crystal & space group & theory & result \\
\hline
cubic nickel manganese silicide (Ni2MnSi) & Fm-3m & r²SCAN & largest atomic magnetic moment 3.58 Bohr magnetons; magnetization 1.10 T; modulus of the electron spin polarization P(EF) 23 %; E(lowest non-FM order) − E(FM) 72 meV per magnetic atom \\
monoclinic scandium zirconium iodide (ScZrI4) & Cm & r²SCAN+rVV10 & largest atomic magnetic moment 0.89 Bohr magnetons; magnetization 0.00 T; E(lowest non-FM order) − E(FM) -144 meV per magnetic atom \\
rhombohedral gadolinium magnesium iron oxide (Gd2MgFeO6) & R-3 & r²SCAN+U & largest atomic magnetic moment 6.86 Bohr magnetons; magnetization 1.71 T; E(lowest non-FM order) − E(FM) 1 meV per magnetic atom \\
hexagonal ordered Zr0.5Ti0.5Cl2 & P-6m2 & r²SCAN+D4 & largest atomic magnetic moment 0.85 Bohr magnetons; magnetization 0.00 T; E(lowest non-FM order) − E(FM) -28 meV per magnetic atom \\